DFT results

When Be substituting for B in Li3BS3 (Pnma) (1 in 4) is calculated with DFT (PBEsol), the lattice constant a is 8.165 Å, the lattice constant b is 9.822 Å, the lattice constant c is 6.171 Å, the mean distance from the doped site to its 3 nearest neighbours is 2.017 Å and the change in volume per atom is -0.616 %.